Computed values

Na2ScPuS4 (P2/m) by r2SCAN shifted to the HSE06 gap => refractive index at long wavelengths 2.31, electronic permittivity 5.34, refractive index at 589 nm 2.51, birefringence at long wavelengths 0.266, birefringence at 589 nm 0.411, onset of direct absorption at 1 per μm 2.28 eV